## pristine copper (111) substrate, surface Cu atom (bonded to 9 Cu, and to Mo of the adsorbate; 0.1 Å above the adsorbate-free surface's top heavy atom) beside the adsorbed product of the step MoO2Cl* → MoO2* + Cl* (earlier: MoO2Cl2 dissociates at its bond to Cl), adsorbed at an areal density of 1.14/nm²
RPBE ΔSCF on r2SCAN+rVV10 geometries results
remark: its lab check passed, but had no case like this; the product may have lower forms
Cu 2p3/2 binding energy (referenced to the Fermi level, calibrated to one measured line): 932.51 eV
ΔEB(Cu 2p3/2) relative to the substrate line: -0.30 eV